DFT results

compound, case, functional, remark, surface-normal component of the infrared intensity per cell [km/mol]
"OSiMe3/OH-terminated a-SiO₂ (2.1 and 2.1 groups/nm², respectively)", "band of the rock of CH3 bonded to Si (mixed with the antisymmetric Si-C stretch of CH3 bonded to Si; the 2nd highest in wavenumber of 3 such; 6 modes per cell), 1.5 nm² cell", DFT (PBEsol), "not checked against measurements; one small patch, and a learned potential made the glass", 49